PBEsol on rescaled r²SCAN geometries run on HfSi2 (space group Cmcm), free-standing [100] NW (diameter 0.58 nm), 6 atoms per repeat, as Hf2Si4 finished: electronic density of states at the Fermi energy, N(E_F) = 0.768 states/(eV atom)
PBEsol on rescaled r²SCAN geometries run on Ti (space group P6_3/mmc), free-standing [2-1-10] NW (diameter 1.16 nm), 18 atoms per repeat (remark: partly reconstructed from the ideal cut; a lower magnetic state may have been missed; another spin state competes) finished: electronic density of states at the Fermi energy, N(E_F) = 1.48 states/(eV atom)
r²SCAN on PBEsol geometries run on RuAl (space group Pm-3m), random distribution of Ga on the Al sublattice, 25.0 per 100 lattice sites, or 50% of the Al sites finished: electronic density of states at the Fermi energy, N(E_F) = 0.77 states/(eV atom)
DFT-PBEsol run on TiSi2 (space group Fddd), randomly placed Cl atoms on Si sites, 11.9 per 100 lattice sites, or 18% of the Si sites finished: electronic density of states at the Fermi energy, N(E_F) = 0.44 states/(eV atom)